Relaxed structures from a DFT study of La on Al's site near the interface of amorphous Al2O3 on amorphous InGa3Zn2O8

They can include metastable forms and reference structures, such as a clean host or a free molecule. Learned potentials proposed many of the starting structures, and made any amorphous part.

A periodic cell (Al51Ga30In10LaO158Zn20, charge +1, net moment 1 μB), relaxed in r2SCAN:
270
Lattice="11 0 0 0 11 0 0 0 25.3497" pbc="T T T"
Ga 8.33 3.885 0.25
O 7.854 9.373 0.223
O 0.291 9.914 0.282
In 2.509 3.899 0.454
Zn 7.531 0.32 0.633
Zn 3.608 0.664 0.705
O 5.577 7.202 0.663
Ga 9.594 9.103 0.9
Ga 5.529 5.247 0.955
Ga 3.466 7.36 1
O 8.98 5.458 1.069
O 5.793 3.201 1.197
O 3.676 5.476 1.153
In 0.012 6.199 1.242
O 1.534 7.739 1.194
O 9.001 2.807 1.602
O 2.995 2.278 1.692
Zn 10.939 2.86 1.712
O 3.317 10.045 1.698
O 0.381 0.983 1.798
Zn 1.451 9.723 1.903
O 6.269 0.341 2.138
O 9.01 10.567 2.094
O 0.807 4.456 2.301
O 9.871 7.801 2.292
Ga 6.024 2.079 2.591
Zn 8.305 6.384 2.66
O 6.009 5.504 2.784
O 3.97 7.781 2.801
O 7.279 7.957 3.063
Ga 10.286 0.365 3.186
Zn 8.722 3.626 3.276
Ga 5.653 7.262 3.411
Ga 3.882 9.805 3.42
In 7.312 9.982 3.364
Ga 2.816 1.985 3.474
O 0.404 9.831 3.609
O 4.645 2.519 3.844
O 0.942 6.709 3.836
O 7.273 2.432 3.905
Zn 4.744 4.559 3.86
Ga 10.723 8.073 3.915
O 2.914 0.298 4.104
Ga 1.256 4.792 4.058
O 8.757 5.247 4.204
O 10.006 1.863 4.313
Zn 2.785 7.109 4.294
O 5.472 9.658 4.322
O 1.733 2.922 4.589
O 3.088 5.2 4.623
O 8.678 10.661 4.833
O 3.018 8.853 5.052
Zn 1.679 10.298 5.133
Ga 8.291 1.494 5.166
O 5.291 7.125 5.254
Ga 5.496 2.424 5.53
O 5.911 4.245 5.554
O 10.079 8.014 5.605
O 0.464 4.723 5.78
Ga 4.732 8.808 5.936
Zn 10.678 2.921 5.951
O 6.664 1.113 6.097
In 7.81 5.023 6.054
O 8.682 2.938 6.415
In 2.365 3.865 6.535
Zn 4.823 5.716 6.48
Zn 10.752 6.355 6.561
In 9.076 9.528 6.589
O 4.04 2.494 6.679
O 0.635 10.331 6.693
O 4.602 10.42 6.91
O 7.071 9.07 7.118
O 9.076 5.914 7.368
Ga 6.363 10.773 7.454
O 0.924 2.59 7.565
O 1.195 7.106 7.645
Zn 1.422 0.742 7.725
O 3.463 5.155 7.69
O 6.343 5.723 7.779
O 4.288 8.027 7.766
Ga 0.865 8.854 7.827
O 8.726 0.238 7.902
In 8.023 2.238 8.314
Ga 4.399 1.976 8.382
O 10.082 9.037 8.478
O 6.105 1.295 8.627
Zn 2.923 6.8 8.568
Ga 3.902 9.805 8.577
O 3.162 0.713 8.748
In 6.21 7.741 8.698
O 2.121 9.434 9.002
Zn 8.868 5.2 9.107
O 9.628 3.332 9.2
Ga 5.633 4.763 9.24
O 5.628 9.792 9.419
O 0.294 0.753 9.528
Ga 0.303 2.689 9.554
O 4.457 3.33 9.637
Ga 9.612 10.901 9.588
O 7.254 3.907 9.658
O 7.822 7.267 9.915
Ga 9.502 7.97 9.862
O 1.572 4.023 10.002
O 5 6.304 10.008
O 10.201 6.325 10.194
Zn 2.098 0.074 10.31
O 8.204 0.988 10.34
Zn 6.282 0.326 10.473
O 2.536 7.134 10.708
Ga 3.098 3.372 10.889
In 1.003 5.791 10.918
O 9.729 9.517 10.935
In 8.543 2.848 11.246
O 3.281 9.895 11.309
O 2.436 1.733 11.366
O 10.643 2.69 11.458
Ga 4.284 6.506 11.724
Zn 7.728 6.474 11.713
O 5.386 1.07 12.014
Ga 2.301 8.562 12.021
O 3.572 4.726 12.064
O 8.38 4.697 12.298
O 5.971 6.931 12.446
Ga 9.804 9.171 12.752
Zn 4.281 10.621 12.826
O 10.669 0.922 12.914
Ga 1.521 1.209 12.883
O 0.687 5.763 12.947
O 8.35 8.019 12.917
O 0.612 8.431 12.912
O 3.519 7.652 13.097
O 8.116 1.814 13.276
Ga 6.264 1.866 13.385
La 10.789 3.765 13.543
O 6.027 3.693 13.587
Ga 6.6 8.24 13.601
O 2.339 10.748 13.591
Zn 4.121 4.18 13.802
O 6.09 10.046 13.796
O 1.731 2.642 13.936
Al 7.616 4.424 13.872
Al 0.713 7.057 14.112
O 9.649 10.054 14.363
Ga 9.342 0.939 14.522
O 7.392 5.9 14.8
O 8.956 3.917 14.858
Al 3.73 7.564 14.93
O 4.204 5.773 15.044
O 5.505 1.453 15.098
O 10.29 7.245 15.146
O 2.041 6.835 15.212
O 5.759 7.725 15.224
O 3.488 9.287 15.336
Al 2.148 10.424 15.328
Al 6.317 10.877 15.369
O 3.37 3.499 15.569
O 10.464 2.007 15.675
Al 1.639 2.594 15.766
O 0.913 4.292 15.804
Al 5.822 5.941 15.777
Al 8.759 6.519 15.81
Al 10.005 8.983 15.789
O 7.957 0.402 15.869
Al 2.519 5.187 15.854
O 2.316 0.996 16.067
O 0.663 9.659 16.061
Al 4.84 2.753 16.222
O 8.373 8.273 16.175
Al 9.617 3.462 16.476
O 5.861 4.211 16.48
O 5.777 9.834 16.651
Al 6.717 8.303 16.851
O 8.97 5.185 17.002
Al 4.149 9.303 17.045
O 4.095 7.565 17.12
O 8.019 2.825 17.168
O 6.753 6.451 17.267
Al 7.96 1.129 17.534
Al 7.314 4.428 17.471
O 2.622 5.298 17.607
O 2.853 10.226 17.635
O 4.396 1.959 17.69
O 1.601 2.596 17.773
Al 1.118 9.622 17.843
Al 2.724 1.059 17.945
O 10.357 3.46 18.187
Al 2.885 6.933 18.209
Al 1.252 4.347 18.339
O 1.47 7.953 18.264
O 10.31 9.118 18.271
O 6.577 0.562 18.425
O 9.455 0.8 18.422
O 0.955 0.251 18.612
Al 10.993 1.822 18.574
O 0.178 5.744 18.563
O 6.986 8.568 18.58
Al 9.539 5.079 18.98
Al 7.33 6.852 19.043
Al 10.823 7.448 19.019
O 7.56 4.806 19.169
O 9.074 6.867 19.161
Al 5.207 1.537 19.254
Al 9.551 10.292 19.4
O 4.693 9.348 19.502
Al 6.438 10.001 19.588
O 3.423 0.958 19.682
O 3.509 6.783 19.821
O 1.938 4.28 20.088
O 6.054 2.861 20.19
O 6.008 6.442 20.155
O 0.53 1.933 20.277
O 8.076 10.267 20.299
Al 1.075 0.184 20.508
Al 6.2 4.668 20.573
Al 4.929 7.844 20.575
O 2.161 9.755 20.601
O 5.675 0.417 20.669
O 9.9 4.706 20.687
O 0.277 7.464 20.734
Al 3.849 10.482 20.68
O 10.535 10.36 20.826
Al 3.014 5.49 20.881
Al 1.396 3.044 21.263
O 6.336 8.787 21.328
O 4.441 4.576 21.399
Al 6.668 1.718 21.559
Al 0.155 5.806 21.601
Al 1.804 8.174 21.561
O 8.347 2.378 21.942
O 3.69 8.26 21.865
Al 7.704 9.672 21.927
O 7.269 4.887 22.049
O 1.908 6.269 22.004
Al 8.94 4.218 22.109
O 1.085 0.45 22.304
O 2.766 2.459 22.27
O 0.523 4.003 22.421
O 3.957 10.931 22.511
Al 10.705 10.226 22.631
Al 4.212 3.384 22.683
O 7.116 0.168 22.814
O 9.849 5.975 22.831
O 9.17 9.084 22.751
O 5.702 2.463 22.873
Al 2.557 0.843 23.078
O 0.9 8.866 23.052
O 5.081 6.418 23.345
Al 6.644 5.781 23.445
Al 8.722 1.697 23.549
Al 4.276 7.924 23.469
Al 5.438 10.834 23.515
Al 9.329 7.475 23.551
O 10.047 0.552 23.929
O 9.332 3.588 23.917
O 7.642 7.142 24.003
Al 0.099 3.975 24.091
O 5.495 9.143 24.055
O 4.096 3.497 24.443
O 2.968 8.038 24.632
O 2.163 0.569 24.734
Al 5.74 2.596 24.775
O 6.699 4.617 24.832
Al 1.145 8.412 24.789
O 5.178 0.859 24.925
O 7.569 1.97 24.884
O 0.971 5.186 24.996
O 10.352 7.72 24.981
Al 6.645 8.213 25.043
O 0.585 2.617 25.114
Al 0.463 0.769 25.272

A periodic cell (Al51Ga30In10LaO158Zn20, charge +2), relaxed in r2SCAN:
270
Lattice="11 0 0 0 11 0 0 0 25.3497" pbc="T T T"
Ga 8.311 3.9 0.248
O 7.837 9.377 0.218
O 0.284 9.922 0.282
In 2.501 3.907 0.447
Zn 7.486 0.314 0.612
O 5.561 7.204 0.639
Zn 3.597 0.682 0.707
Ga 5.521 5.249 0.943
Ga 9.581 9.115 0.893
Ga 3.47 7.366 0.973
O 8.969 5.469 1.068
O 5.801 3.212 1.192
O 3.671 5.481 1.154
In 0.005 6.213 1.236
O 1.538 7.745 1.18
O 8.978 2.824 1.607
O 2.994 2.296 1.692
Zn 10.917 2.872 1.709
O 3.31 10.062 1.694
O 0.376 0.999 1.795
Zn 1.448 9.712 1.894
O 8.999 10.572 2.089
O 6.263 0.356 2.151
O 0.793 4.465 2.298
O 9.868 7.811 2.29
Ga 6.03 2.096 2.59
Zn 8.303 6.408 2.653
O 6.019 5.517 2.768
O 3.976 7.798 2.78
O 7.273 7.978 3.05
Ga 10.282 0.369 3.167
Zn 8.689 3.679 3.256
Ga 5.654 7.274 3.391
Ga 3.891 9.829 3.406
In 7.312 9.998 3.368
Ga 2.819 1.998 3.47
O 0.396 9.835 3.6
O 4.647 2.547 3.84
Zn 4.753 4.583 3.847
O 0.938 6.722 3.825
O 7.269 2.463 3.921
Ga 10.711 8.079 3.919
Ga 1.252 4.815 4.043
O 2.925 0.315 4.109
O 8.763 5.279 4.213
Zn 2.784 7.12 4.247
O 10.018 1.871 4.297
O 5.468 9.68 4.332
O 1.73 2.93 4.591
O 3.091 5.209 4.614
O 8.68 10.684 4.833
O 3.003 8.856 5.031
Zn 1.671 10.302 5.101
Ga 8.319 1.524 5.161
O 5.293 7.142 5.236
Ga 5.525 2.463 5.51
O 5.928 4.282 5.552
O 10.088 8.023 5.62
O 0.492 4.744 5.78
Zn 10.724 2.934 5.868
Ga 4.694 8.805 5.915
O 6.687 1.151 6.091
In 7.836 5.038 6.069
O 8.726 2.958 6.431
In 2.419 3.898 6.486
Zn 4.849 5.749 6.481
Zn 10.77 6.367 6.572
In 9.135 9.589 6.592
O 4.072 2.507 6.673
O 0.657 10.318 6.684
O 4.593 10.415 6.902
O 7.141 9.142 7.19
O 9.127 5.861 7.407
Ga 6.343 10.803 7.377
O 0.965 2.598 7.529
Zn 1.485 0.723 7.68
O 3.499 5.154 7.703
O 1.211 7.093 7.686
O 4.305 8.024 7.742
O 6.369 5.761 7.776
Ga 0.892 8.848 7.831
O 8.89 0.327 7.881
In 8.055 2.238 8.316
Ga 4.427 1.984 8.378
O 10.112 9.047 8.479
O 6.122 1.26 8.618
Zn 2.958 6.806 8.577
Ga 3.916 9.797 8.578
O 3.181 0.726 8.735
In 6.224 7.769 8.709
O 2.143 9.439 9.003
Ga 5.629 4.782 9.211
Zn 8.884 5.19 9.152
Ga 0.37 2.681 9.374
O 9.665 3.306 9.409
O 0.357 0.772 9.499
O 5.576 9.739 9.487
O 4.463 3.343 9.63
O 7.255 3.89 9.613
Ga 9.665 10.921 9.581
Ga 9.516 7.978 9.847
O 7.839 7.268 9.917
O 5.006 6.316 10.005
O 1.499 3.958 10.151
O 10.209 6.338 10.223
Zn 2.124 0.091 10.303
O 8.192 0.945 10.329
Zn 6.279 0.276 10.466
O 2.564 7.158 10.743
Ga 3.131 3.378 10.912
In 1.023 5.833 10.926
O 9.755 9.529 10.923
In 8.451 2.792 11.261
O 3.259 9.921 11.347
O 2.554 1.718 11.392
O 10.541 2.25 11.612
Ga 4.289 6.533 11.73
Zn 7.738 6.476 11.708
O 5.417 1.038 12.026
O 3.595 4.744 12.07
Ga 2.304 8.589 12.087
O 8.392 4.658 12.267
O 5.985 6.914 12.455
O 10.772 1.138 12.563
Ga 9.801 9.152 12.726
Zn 4.329 10.554 12.839
Ga 1.677 1.169 12.903
O 8.347 8.022 12.922
O 0.592 8.389 12.899
O 0.699 5.717 12.953
O 3.551 7.687 13.134
O 8.115 1.758 13.31
Ga 6.253 1.837 13.416
La 10.81 3.711 13.52
O 6.059 3.672 13.583
Ga 6.597 8.221 13.621
O 2.297 10.66 13.653
Zn 4.173 4.221 13.806
O 6.076 10.03 13.829
O 1.751 2.611 13.943
Al 7.633 4.437 13.861
Al 0.712 7.022 14.106
O 9.709 10.129 14.296
Ga 9.202 0.926 14.639
O 8.992 3.945 14.826
O 7.393 5.903 14.793
Al 3.741 7.591 14.994
O 5.484 1.448 15.121
O 4.21 5.786 15.055
O 10.278 7.246 15.111
O 2.037 6.837 15.215
O 5.778 7.727 15.25
O 3.536 9.295 15.42
Al 2.178 10.394 15.43
Al 6.235 10.848 15.416
O 10.402 1.977 15.634
O 3.381 3.512 15.563
Al 10.011 8.993 15.707
Al 1.695 2.609 15.769
O 0.904 4.272 15.755
Al 2.511 5.19 15.842
Al 5.826 5.947 15.793
Al 8.76 6.523 15.81
O 7.895 0.347 15.915
O 2.327 1.009 16.074
O 0.632 9.653 16.09
Al 4.833 2.76 16.247
O 8.392 8.297 16.151
Al 9.622 3.467 16.456
O 5.858 4.218 16.488
O 5.761 9.812 16.715
Al 6.745 8.312 16.855
O 8.973 5.178 16.989
O 8.013 2.813 17.121
O 4.077 7.528 17.136
Al 4.162 9.277 17.247
O 6.785 6.456 17.262
Al 7.323 4.419 17.465
Al 7.933 1.134 17.563
O 2.597 5.27 17.597
O 2.79 10.224 17.614
O 4.371 1.969 17.707
O 1.584 2.602 17.768
Al 1.068 9.609 17.88
Al 2.691 1.058 17.956
O 10.337 3.45 18.175
Al 2.85 6.898 18.207
O 1.454 7.936 18.269
O 6.548 0.572 18.437
O 9.431 0.802 18.432
Al 1.248 4.335 18.369
O 10.305 9.112 18.352
O 0.926 0.262 18.619
Al 10.967 1.821 18.586
O 0.174 5.728 18.58
O 7.008 8.562 18.586
Al 9.535 5.06 18.991
Al 7.332 6.843 19.044
Al 10.808 7.438 19.039
O 7.56 4.777 19.165
O 9.068 6.842 19.168
Al 5.173 1.53 19.27
O 4.654 9.333 19.386
Al 9.532 10.301 19.427
Al 6.426 9.993 19.583
O 3.389 0.94 19.685
O 3.498 6.762 19.812
O 1.939 4.276 20.101
O 5.998 6.423 20.133
O 6.044 2.834 20.203
O 0.514 1.947 20.282
O 8.05 10.297 20.309
Al 1.058 0.196 20.516
Al 4.909 7.821 20.527
Al 6.191 4.647 20.567
O 2.13 9.752 20.584
O 5.623 0.381 20.661
O 9.899 4.689 20.697
Al 3.828 10.457 20.682
O 0.259 7.453 20.751
O 10.511 10.389 20.848
Al 3.012 5.485 20.896
Al 1.389 3.043 21.276
O 6.3 8.801 21.253
O 4.439 4.565 21.397
Al 6.657 1.683 21.569
Al 0.153 5.799 21.617
Al 1.779 8.18 21.557
O 3.69 8.299 21.818
O 8.333 2.371 21.95
Al 7.669 9.666 21.921
O 7.256 4.886 22.04
O 1.914 6.284 22.011
Al 8.921 4.215 22.107
O 1.073 0.46 22.309
O 2.76 2.458 22.273
O 0.536 4.019 22.431
O 3.93 10.926 22.518
Al 10.683 10.24 22.641
Al 4.208 3.377 22.684
O 9.141 9.086 22.745
O 7.071 0.154 22.795
O 9.84 5.971 22.838
O 5.688 2.443 22.875
O 0.882 8.876 23.047
Al 2.543 0.848 23.082
O 5.066 6.433 23.3
Al 6.625 5.788 23.427
Al 4.262 7.939 23.433
Al 9.316 7.479 23.546
Al 5.411 10.84 23.516
Al 8.74 1.731 23.563
O 10.04 0.56 23.937
O 9.326 3.593 23.917
O 7.626 7.147 23.985
O 5.49 9.142 24.027
Al 0.091 3.994 24.095
O 4.094 3.5 24.444
O 2.961 8.048 24.606
O 2.155 0.584 24.74
Al 5.736 2.595 24.771
O 6.686 4.628 24.817
Al 1.136 8.421 24.78
O 5.181 0.854 24.94
O 7.562 1.974 24.878
O 0.967 5.202 24.997
O 10.338 7.731 24.977
Al 6.633 8.217 25.027
O 0.574 2.632 25.116
Al 0.456 0.779 25.276

A periodic cell (Al51Ga30In10LaO158Zn20, charge +2), relaxed in r2SCAN:
270
Lattice="11 0 0 0 11 0 0 0 25.3497" pbc="T T T"
Ga 8.294 3.913 0.244
O 7.833 9.382 0.21
O 0.281 9.918 0.287
In 2.482 3.904 0.459
Zn 7.495 0.312 0.616
O 5.53 7.205 0.612
Zn 3.585 0.673 0.718
Ga 5.508 5.246 0.931
Ga 9.576 9.108 0.898
Ga 3.462 7.365 0.971
O 8.967 5.469 1.082
O 5.801 3.211 1.179
O 3.661 5.479 1.153
O 1.533 7.741 1.181
In 0.007 6.207 1.254
O 8.974 2.831 1.587
O 3.004 2.291 1.691
Zn 10.91 2.853 1.728
O 3.335 10.042 1.696
O 0.392 0.987 1.791
Zn 1.47 9.703 1.889
O 9.019 10.564 2.091
O 6.285 0.347 2.166
O 0.808 4.442 2.299
O 9.883 7.811 2.301
Ga 6.075 2.098 2.574
O 6.049 5.516 2.738
Zn 8.317 6.431 2.669
O 3.985 7.787 2.781
O 7.265 8.002 2.967
Ga 10.321 0.335 3.172
Zn 8.694 3.747 3.212
Ga 5.673 7.268 3.361
Ga 3.938 9.802 3.407
In 7.349 10.001 3.395
Ga 2.875 1.976 3.465
O 0.445 9.818 3.612
O 4.695 2.547 3.827
Zn 4.81 4.584 3.848
O 0.955 6.702 3.816
O 7.338 2.48 3.872
Ga 10.739 8.069 3.927
Ga 1.295 4.791 4.038
O 2.993 0.295 4.109
O 8.794 5.307 4.225
O 10.101 1.861 4.264
Zn 2.796 7.098 4.262
O 5.51 9.651 4.359
O 1.791 2.894 4.597
O 3.131 5.189 4.583
O 8.762 10.675 4.832
O 3.051 8.829 5.037
Ga 8.4 1.535 5.095
Zn 1.734 10.292 5.105
O 5.354 7.105 5.207
Ga 5.577 2.459 5.49
O 6.018 4.256 5.533
O 10.082 8.01 5.613
O 0.565 4.713 5.775
O 6.737 1.102 5.943
Zn 10.821 2.89 5.852
Ga 4.72 8.728 5.923
In 7.94 5.004 6.115
O 8.808 2.919 6.4
In 2.509 3.851 6.459
Zn 4.976 5.721 6.476
Zn 10.864 6.375 6.543
In 9.312 9.633 6.634
O 4.159 2.429 6.687
O 0.804 10.326 6.727
O 4.659 10.331 6.935
Ga 6.413 10.787 7.189
O 7.32 9.202 7.318
O 9.309 5.722 7.437
O 1.406 7.177 7.408
O 1.063 2.576 7.532
Zn 1.67 0.708 7.745
O 3.628 5.076 7.656
O 6.501 5.729 7.748
O 9.242 0.382 7.847
O 4.491 7.945 7.759
Ga 1.06 8.862 7.877
In 8.263 2.182 8.303
Ga 4.581 1.933 8.396
Zn 3.01 6.721 8.433
O 6.278 1.151 8.519
O 10.294 9.039 8.549
Ga 4.066 9.688 8.63
O 3.36 0.675 8.818
In 6.411 7.701 8.776
O 2.298 9.42 9.085
Ga 5.808 4.708 9.196
Zn 9.229 5.186 9.24
Ga 0.508 2.672 9.373
O 0.591 0.761 9.53
O 7.366 3.723 9.51
O 4.592 3.312 9.621
O 9.801 3.255 9.615
Ga 9.909 10.88 9.583
O 5.598 9.571 9.726
O 8.106 7.154 9.898
Ga 9.752 7.941 9.955
O 8.38 0.893 10.244
O 5.553 6.17 10.226
O 10.6 6.353 10.176
Zn 6.577 0.139 10.277
O 1.572 3.891 10.254
O 2.943 6.974 10.349
Zn 2.353 0.035 10.413
Ga 3.252 3.373 10.903
O 9.843 9.531 10.977
In 1.4 5.914 11.059
In 8.299 2.728 11.251
O 2.877 1.695 11.536
Zn 7.465 6.444 11.636
Ga 4.288 6.683 11.653
O 3.291 9.972 11.735
O 0.047 1.666 11.848
O 5.875 1.064 11.886
O 3.519 4.828 12.007
O 8.202 4.589 12.233
O 5.889 7.301 12.406
Zn 4.953 10.398 12.426
O 9.768 1.635 12.579
Ga 1.66 1.305 12.847
Ga 9.803 9.131 12.781
O 8.386 7.935 12.948
O 0.729 5.719 12.973
O 0.547 8.39 13.023
Ga 2.344 9.121 13.045
O 3.293 7.46 13.124
La 10.709 3.772 13.296
Ga 6.055 1.952 13.454
O 5.8 3.759 13.564
O 1.463 10.767 13.713
O 7.868 2.297 13.813
Zn 3.947 4.338 13.792
Ga 6.707 8.214 13.758
O 1.607 2.731 13.919
Al 7.559 4.235 13.895
O 6.215 10.053 13.875
Al 0.664 7.004 14.14
O 9.512 10.181 14.291
Ga 9.119 1.027 14.651
O 7.178 5.786 14.745
O 9.166 4.499 14.815
O 3.099 9.278 14.846
Al 3.614 7.562 15.028
O 5.306 1.433 15.105
O 10.208 7.25 15.099
O 4.064 5.768 15.162
O 5.627 7.701 15.24
O 1.903 6.807 15.334
O 10.358 2.127 15.549
Al 1.91 10.438 15.462
Al 6.163 10.893 15.457
O 3.188 3.523 15.592
Al 8.754 6.294 15.554
Al 9.809 8.964 15.645
Al 1.455 2.623 15.737
Al 5.71 5.88 15.784
O 7.824 0.38 15.95
O 0.696 4.293 15.881
Al 2.365 5.171 15.909
O 2.162 1.059 16.041
O 8.197 8.193 15.99
O 0.394 9.669 16.139
Al 4.663 2.768 16.221
Al 9.75 3.69 16.416
O 5.767 4.147 16.502
O 5.551 9.8 16.661
Al 6.593 8.259 16.783
O 8.064 2.891 16.993
O 8.876 5.277 17.059
O 3.837 7.704 17.069
O 6.553 6.425 17.301
Al 7.262 4.42 17.442
O 2.676 10.203 17.396
Al 7.903 1.234 17.54
Al 4.141 9.333 17.614
O 4.265 1.941 17.684
O 2.494 5.289 17.651
O 1.483 2.607 17.798
Al 2.584 1.075 17.907
Al 0.904 9.61 17.869
O 10.292 3.516 18.215
Al 2.708 6.94 18.188
O 6.504 0.615 18.401
Al 1.126 4.361 18.402
O 1.337 7.989 18.352
O 10.174 9.134 18.421
O 9.377 0.875 18.453
O 6.88 8.587 18.516
O 0.873 0.258 18.622
Al 10.913 1.867 18.611
O 0.079 5.785 18.635
Al 9.431 5.102 19.017
Al 7.225 6.86 19.002
Al 10.676 7.478 19.106
Al 5.1 1.536 19.242
O 7.481 4.745 19.161
O 8.943 6.871 19.26
O 4.569 9.358 19.383
Al 9.477 10.376 19.45
O 3.317 0.897 19.643
Al 6.4 10.018 19.572
O 3.451 6.796 19.772
O 1.874 4.291 20.107
O 5.945 6.425 20.147
O 5.975 2.82 20.2
O 0.475 1.955 20.301
O 7.993 10.331 20.311
Al 1.021 0.209 20.524
O 5.551 0.374 20.629
Al 6.148 4.642 20.553
Al 4.862 7.8 20.554
O 2.088 9.761 20.606
O 9.844 4.695 20.713
Al 3.775 10.482 20.728
O 0.167 7.483 20.807
Al 2.968 5.501 20.856
O 10.459 10.436 20.869
O 6.25 8.822 21.198
Al 1.353 3.058 21.286
O 4.387 4.574 21.374
Al 6.609 1.677 21.563
Al 0.104 5.805 21.623
Al 1.72 8.19 21.565
O 3.659 8.322 21.818
Al 7.624 9.663 21.915
O 8.29 2.367 21.953
O 7.209 4.879 22.035
O 1.88 6.308 21.98
Al 8.872 4.215 22.113
O 1.048 0.471 22.322
O 2.733 2.468 22.268
O 0.515 4.039 22.441
O 3.898 10.945 22.535
Al 4.176 3.397 22.679
O 9.098 9.093 22.742
Al 10.647 10.255 22.654
O 7.007 0.147 22.768
O 5.648 2.446 22.87
O 9.805 5.965 22.864
Al 2.511 0.872 23.097
O 0.848 8.892 23.059
O 5.039 6.442 23.257
Al 6.597 5.8 23.415
Al 4.234 7.943 23.432
Al 9.291 7.487 23.547
Al 5.379 10.844 23.53
Al 8.729 1.749 23.566
O 10.013 0.562 23.949
O 9.304 3.59 23.913
O 7.595 7.159 23.976
O 5.471 9.142 24.016
Al 0.068 4.005 24.103
O 4.074 3.51 24.442
O 2.937 8.048 24.602
O 2.143 0.59 24.752
Al 5.713 2.591 24.764
O 6.675 4.643 24.807
Al 1.114 8.421 24.784
O 5.161 0.855 24.949
O 7.538 1.966 24.869
O 0.953 5.207 25.004
O 10.316 7.733 24.981
Al 6.618 8.229 25.03
O 0.556 2.635 25.115
Al 0.444 0.779 25.283
